Q: What does GGA-PBEsol give for Al2At3 in I41/amd (remark: without LO-TO splitting)?
A: The maximum zone-center phonon frequency (no LO-TO splitting) is 141 cm^-1.

Task: estimate the HSE06 result for Nb8Tl in Fmmm.
Answer: computed band-gap energy 0.00 eV

Task: estimate the LAK result for TiPt2Ag in I4/mmm.
Answer: ΔHf -0.60 eV/atom

Task: estimate the MS1 result for Ti3VC2Ge2 in P3m1.
Answer: volume per atom 12.9 Å^3/atom